VNbO4 in Cmmm; DFT-PBEsol; volume per atom: 10.8 Å^3/atom
Fe2Co3PtNi2 in Pmmm, -2% biaxial strain in the (001) plane; DFT-PBEsol; volume per atom: 11.1 Å^3/atom
CdZn3Te4 (cadmium zinc telluride) in P3m1, trigonal; bond-order (force field); volume per atom: 28.9 Å^3/atom
Zr2SSe3 in P3m1; GFN1-xTB (tight binding) (remark: doubtful: it relaxed to a cell whose proportions differ from the given one's by over 8%); volume per atom: 23.1 Å^3/atom
ReMoS2Te2 in P3m1, -1% biaxial strain in the (0001) plane; optB88-vdW; volume per atom: 21.3 Å^3/atom
YGaAl2O6 in R32; MACE-MPA-0 (machine-learned potential); volume per atom: 10.0 Å^3/atom
K2Mg2SbBi in P4mm; PBE+D3(BJ); volume per atom: 31.7 Å^3/atom
Cd3Hg3Se2Te4 in P3m1; PET-MAD-S 1.6 (machine-learned potential); volume per atom: 33.2 Å^3/atom
InBiGaAlSb4 in Aem2, orthorhombic; PET-OMAD-S (machine-learned potential); volume per atom: 33.5 Å^3/atom
In2NP in P-6m2, hexagonal; optB88-vdW; volume per atom: 25.7 Å^3/atom
AgMg2GaSe4 (silver magnesium gallium selenide) in Pmn21, orthorhombic, +3.6% isotropic strain within the (010) plane; r2SCAN+D4; volume per atom: 26.1 Å^3/atom
MnFeCo3Ni3 in P4mm, +1% uniaxial strain along [110]; MEAM (force field); volume per atom: 11.3 Å^3/atom
La2CoSnO6 (lanthanum cobalt tin oxide) in P4/mmm, tetragonal, pressurized to 9 GPa; DFT-PBEsol; volume per atom: 11.7 Å^3/atom
InCu3O2 (indium copper oxide) in Cmme, orthorhombic; r2SCAN+D4; volume per atom: 14.9 Å^3/atom
MnZnS2 (manganese zinc sulfide) in Cm, monoclinic; PET-OMat-S (machine-learned potential); volume per atom: 21.2 Å^3/atom
Mg3Hg3Se5S in Cm, monoclinic, +0.5% isotropic strain within the (001) plane; PET-OMat-S (machine-learned potential); volume per atom: 28.3 Å^3/atom